substitutional Ge on one Si site 0.4 Å below the Si-terminated ZrSi2(021) surface, axes c < a < b; r2SCAN+rVV10 on rescaled rev-vdW-DF2 geometries (remark: the same calculation in rev-vdW-DF2 missed its lab check on pure metals); substitution energy of Ge for Si relative to bulk Ge and bulk Si -0.32 eV; impurity segregation energy, E(this site) − E(same site type 5.3 Å deep) -0.36 eV
Al-terminated γ-TiAl(110) with one Al atom replaced by Ta at a depth of 5.5 Å, indices given with respect to the four-atom unit cell; rev-vdW-DF2 (remark: this method missed its lab check on pure metals); substitution energy of Ta for Al relative to bulk Ta and bulk Al 1.04 eV
Br in place of one Pd atom 1.9 Å below the Pd(100) surface, Br relaxes off the site; BEEF-vdW on rescaled rev-vdW-DF2 geometries (remark: the same calculation in rev-vdW-DF2 missed its lab check on pure metals; metastable, as the impurity lies over 1 eV lower away from the site); E_sub (Br from HBr(g) − ½H2(g), Pd to Pd(s)) 1.16 eV; impurity segregation energy, E(this site) − E(same site type 3.9 Å deep) -0.23 eV
Si substituted at the Ta position in non-crystalline Ta36Si14N50, average over sites; RPBE on r2SCAN geometries (remark: not checked against measurements; a learned potential made the glass; only 1 site gave a value); substitutional formation energy referenced to bulk Si and bulk Ta 1.02 eV
I in place of one Al atom 2.5 Å below the Al/Sc-terminated Al3Sc(111) surface; RPBE on rescaled rev-vdW-DF2 geometries (remark: the same calculation in rev-vdW-DF2 missed its lab check on pure metals; metastable, as the impurity lies over 1 eV lower away from the site); E_sub (I from HI(g) − ½H2(g), Al to Al(s)) 2.19 eV; impurity segregation energy, E(this site) − E(same site type 4.9 Å deep) -0.39 eV
single Sc-for-Si substitution 2.5 Å under the mixed Ni–Si termination of NiSi(111), cell edges b₀ < a₀ < c₀; BEEF-vdW on rescaled rev-vdW-DF2 geometries (remark: the same calculation in rev-vdW-DF2 missed its lab check on pure metals); substitution energy of Sc for Si relative to bulk Sc and bulk Si -0.24 eV; impurity segregation energy, E(this site) − E(same site type 4.9 Å deep) -0.21 eV
single gallium atom substituted into the molybdenum lattice 2.1 Å beneath the (110) face; BEEF-vdW on rescaled rev-vdW-DF2 geometries (remark: the same calculation in rev-vdW-DF2 missed its lab check on pure metals); ΔE_sub (Ga from GaH3(g) − 3/2 H2(g), Mo to Mo(s)) -1.27 eV; impurity segregation energy, E(this site) − E(same site type 4.4 Å deep) 0.16 eV
substitutional O at the Ni site 0.7 Å below the Si-terminated NiSi2(111) surface, relaxed O position: off-site; RPBE on rescaled rev-vdW-DF2 geometries (remark: the same calculation in rev-vdW-DF2 missed its lab check on pure metals); energy of substituting oxygen from gaseous H2O less H2 for nickel, with the removed atom going to ferromagnetic solid nickel 1.62 eV; impurity segregation energy, E(this site) − E(same site type 3.8 Å deep) -0.99 eV